First-principles data

triclinic C12H36AgBiI12N4 (space group P-1); r2SCAN+rVV10 shifted to the HSE06 gap; refractive index at 589 nm (at 34° from a) 2.13; refractive index at 589 nm (at 37° from b) 2.21; refractive index at 589 nm (at 48° from c) 2.25
orthorhombic Ga2Zn9Ba3 (space group Immm); r2SCAN; interband ε2 (0.5 eV) 93; interband ε2 (0.75 eV) 55; interband ε2 (1 eV) 38; interband ε2 (1.25 eV) 26; interband ε2 (1.5 eV) 24; interband ε2 (2 eV) 17